Simulation summary

TaZr2 in I4/mmm by optB86b-vdW -> volume 21 Å^3/atom
Pd, -1.6% equibiaxial strain in (110) by HSE06 hybrid DFT -> electronic DOS in a window of about ±0.2 eV centered on the Fermi energy 1.480 states/eV per atom, average Fermi velocity 3.878 10⁵ m/s, E(ε) − E(0) 4.715 meV per atom, avg. in-plane stress (+ = tension) -3.295 GPa
orthorhombic Ag-Pt-Au compound Ag10PtAu in Fmmm, orthorhombic, +3% equibiaxial strain in (100) by SOGGA -> volume 17 Å^3/atom
monoclinic Rb3ICl2F6 in C2/m, monoclinic by r2SCAN meta-GGA -> heat of formation -1.9 eV per atom
tetragonal titanium cobalt silicide TiCoSi in P4/nmm, tetragonal, at 5 gigapascals by DFT (PBEsol) -> electronic DOS in a window of about ±0.2 eV centered on the Fermi energy 0.813 states/eV per atom
cubic calcium mercury germanide Ca2HgGe in Fm-3m, cubic by HISS+SOC -> theoretical minimum direct energy gap 0.372 eV
orthorhombic hafnium niobium carbide HfNb2C2 in Immm, orthorhombic by HSE06 hybrid DFT -> lowest optical-branch frequency at the BZ center (negative for an imaginary mode) 138.7 cm^-1
alpha-Ti, applied [11-20]–[1-100] shear of +4.5% by PET-OMat-S (machine-learned potential) -> lowest optical-branch frequency at the BZ center (negative for an imaginary mode) 114.6 cm^-1
CuAuIn2Te4 in I-4 by r2SCAN meta-GGA -> heat of formation -0.3 eV per atom
hexagonal scandium nickel germanide ScNiGe in P63mc, hexagonal, at the lattice parameters of ScNiSn by DFT (PBEsol) -> c-axis resistivity scaling figure of merit (ρ_0λ) 7.580 10⁻¹⁶ Ω m²
monoclinic Zn3SO2 in Pm, monoclinic by r2SCAN meta-GGA -> volume 14 Å^3/atom
rhombohedral GeSn5C2 in R3m, rhombohedral by r2SCAN meta-GGA (remark: doubtful: two programs disagree under PBEsol) -> mean nearest-neighbour (NN) spacing 2.412 Å, cell parameter a 3.563 Å, unit-cell edge length c 48.66 Å
RaTe3 in P-421m by PBEsol+SOC -> volume 34 Å^3/atom
rhombohedral calcium nickel silicide CaNi2Si in R-3m, rhombohedral by PET-OMat-S (machine-learned potential) -> lowest optical-branch frequency at the BZ center (negative for an imaginary mode) 111.9 cm^-1
orthorhombic GeAl2O4 in Ama2, orthorhombic by AM05 -> reciprocal of the direction-averaged inverse hole effective mass 2.250 m_e
trigonal MoHfS3Te in P3m1, trigonal, at the lattice parameters of TiMoS3Te by rVV10 -> lowest optical-branch frequency at the BZ center (negative for an imaginary mode) 25.90 cm^-1
La2B3C in Imm2 by PET-OMAD-S (machine-learned potential) -> heat of formation -0.2 eV per atom
TiS in P63/mmc, -2.4% uniaxial strain along [1-100] by PET-MAD-S 1.6 (machine-learned potential) -> lowest optical-branch frequency at the BZ center (negative for an imaginary mode) 220.4 cm^-1
monoclinic barium nickel silicide BaNi2Si2 in C2/m, monoclinic by MACE-MPA-0 (machine-learned potential) -> Voigt–Reuss–Hill shear modulus 39.75 GPa, Young's modulus (Voigt–Reuss–Hill average) 100.6 GPa, ν_H 0.266, speed of sound (longitudinal, polycrystalline) 4.934 km/s, shear sound speed (polycrystalline) 2.787 km/s, θ_D from elastic constants 339.0 K
AgAlSnS4 in I-4, +1.6% biaxial strain in the (001) plane, other dimensions held by r2SCAN meta-GGA -> lowest optical-branch frequency at the BZ center (negative for an imaginary mode) 56.87 cm^-1, relative permittivity ε_r (electronic contribution, averaged over directions) 5.526, static refractive index n(0) averaged over directions 2.351, signed birefringence (n_ε − n_ω) -0.048
monoclinic Bi3AsS2Se4 in Cm, monoclinic by rVV10 -> bulk modulus K 36 GPa
Ca5Mg3Si4 in P-43m by PET-OMAD-S (machine-learned potential) -> heat of formation -0.4 eV per atom
cubic Ca-Mg-Ag compound CaMgAg4 in F-43m, cubic by rSCAN -> heat of formation -0.2 eV per atom
tetragonal Sb4GaNAs4 in I-4, tetragonal by rev-vdW-DF2 -> volume 25 Å^3/atom